1. amorphous SiO2 with 1.4 free OH per nm², etch step (*O)3Si(OH) + HF(g) + H2O(g) → (*O)3SiF + H2O(g) + H2O(g) (HF replacing OH, with H2O as the proton's relay), at the Si that starts bonded to O at 1.62, O at 1.64, O at 1.64 and O at 1.66 Å, whose 1.62 Å bond breaks, 1.45 nm² cell: HSE06-D3(BJ)//r2SCAN+rVV10 (remark: r2SCAN+rVV10 missed its lab check on barriers; one patch of a glass that a learned potential made; one site of one small amorphous model; other bonds change too; the surface is metastable, as it has a lower form) relative TS energy (separated reactants = 0) -0.32 eV, ΔE‡_rev (adsorbed products → TS) 0.78 eV, overall barrier height (greatest energy of any state above any preceding one, desorption steps included) 0.71 eV
2. bare Ru(0001), reaction [C6H5N]H* + Hf(NMe2)4 → [C6H5N]Hf(NMe2)3* + HNMe2 (Hf(NMe2)4 = tetrakis(dimethylamido)hafnium) at a full inhibitor layer of aniline (bound by aniline → C6H6N* + ½ H2; 1.9 per nm²), 1.57 nm² cell: r2SCAN+rVV10 (remark: not checked against measurements) E_TS − E(separated reactants) -0.54 eV, activation barrier relative to the adsorbed state 0.61 eV, reaction energy from the separated reactants to the adsorbed products -1.61 eV, reaction energy from the separated reactants to the separated products -1.02 eV
3. amorphous Si3N4 with 4.3 NH2 and 4.3 NH per nm², reaction [C5H7O2]* + Hf(MeCp)2Me2 → Me* + [C5H7O2]Hf(MeCp)2Me (Hf(MeCp)2Me2 = dimethylbis(methylcyclopentadienyl)hafnium) at a full inhibitor layer of acetylacetone (enol) (bound by Hacac + NH2* → C5H7O2* + NH3; 3.4 per nm²), less one molecule per cell,, 1.16 nm² cell: optB88-vdW//r2SCAN+rVV10 (remark: not checked against measurements; from a constrained structure, not a true saddle; its edge-sharing tetrahedra may be unusually reactive; one patch of a glass that a learned potential made; the slab has a lower form) E_TS − E(separated reactants) 2.92 eV, activation barrier relative to the adsorbed state 4.09 eV
4. bare W(110), reaction MoO2Cl2 → MoOCl2* + O* at a full inhibitor layer of pyridine (bound by pyridine → C5H4N* + ½ H2; 4.7 per nm²), 1.48 nm² cell: rev-vdW-DF2//r2SCAN+rVV10 (remark: not checked against measurements; the inhibitors move aside, over an unknown barrier; the top may be a constrained point on the way into the layer) E_TS − E(separated reactants) -0.26 eV, ΔE_TS = E_TS(with inhibitor) − E_TS(without inhibitor), best site on each surface 4.11 eV
5. amorphous Al2O3 surface with an OH density of 7.2 nm⁻², reaction Mo(C6H6)2 → Mo(C6H6)* + C6H6 at a full inhibitor layer of acetic acid (bound by AcOH + OH* → C2H3O2* + H2O; 5.4 per nm²), A = 1.11 nm² per cell: r2SCAN+rVV10 (remark: not checked against measurements; a structure isn't fully relaxed; from a constrained structure, not a true saddle; one patch of a glass that a learned potential made; the reference layer relaxed to a lower form; the slab has a lower form; the true top may be higher) E_TS − E(separated reactants) 3.35 eV, ΔE_TS = E_TS(with inhibitor) − E_TS(without inhibitor), best site on each surface 2.44 eV